A two-dimensional crystal of MoWS<sub>2</sub>Se<sub>2</sub> (uniaxial ε = +0.8% along the shortest lattice translation) was studied in PET-MAD-S 1.6+D3(BJ) (machine-learned potential) (remark: without LO-TO splitting), where its highest zone-center phonon frequency equals 397 cm-1.
Within PET-OMAD-S (machine-learned potential), fluorite-type CuAl<sub>2</sub> (under biaxial strain of -3% in the (001) plane, other dimensions fixed) (remark: without LO-TO splitting) is found to have a highest zone-center phonon frequency of 330 cm-1.
Within GGA-PBE, LaMgKTeO<sub>6</sub> (space group No. 216) (remark: without LO-TO splitting) is found to have a highest zone-center phonon frequency of 761 cm-1.
SnTiO4 (space group I41md) was studied in GGA-PBE (remark: without LO-TO splitting), where its highest zone-center phonon frequency equals 730 cm-1.